## BO₄V (I-4)
DFT-r2SCAN results
density ρ: 2.49 g/cm3
energy relative to the most stable decomposition products: 15 meV per atom
atomization energy per atom: 6.19 eV/atom